amorphous InGaZnO4, In atom (neighbours O at 2.09, 2.17, 2.17, 2.23 and 2.53 Å; H at 1.86 Å; nearest metal Zn at 3.01 Å; 1.86 Å from the defect) at an O vacancy holding one H (charge +1; as H on metal; the missing O was bonded to 2 In and 1 Zn; nearest metals In at 2.1 Å, In at 2.1 Å, Zn at 2.3 Å, Ga at 2.9 Å and Zn at 3.1 Å)
functional: HSE06 ΔSCF on r2SCAN geometries
remark: not checked against measurements; a learned potential made the glass; the structure isn't a minimum in HSE06; without the cell's charged background, about 0.2 eV higher per unit of positive charge
In 3d core-level shift (CLS) from the mean In binding energy in the pristine film: 0.21 eV